Formula & Space group & System & Method & r2SCAN-calculated energy of nondissociative adsorption of H$_2$O [eV] \\
\hline
Ni8Si & I4/mmm & (301) surface & r²SCAN & -0.48 \\
La$_4$SbTe$_7$ & P$\bar{4}$m2, #115 & (001) slab & r²SCAN & -0.79 \\
HfNbB$_3$ & Cmcm, #63 & (010) slab & r²SCAN & -1.12 \\
NiTi$_6$N$_4$ & Cmcm, #63 & (130) slab & r²SCAN & -0.84 \\
FeIr5 & Cmmm & (131) surface & r²SCAN & -0.52 \\
Co4Pt & I4/m & (121) surface & r²SCAN & -0.46 \\
Co$_{13}$Ni$_2$ & P$\bar{1}$, #2 & (001) slab & r²SCAN & -0.50 \\
Fe$_3$Ni$_{12}$Ge & P4/mmm, #123 & (114) slab & r²SCAN & -0.50 \\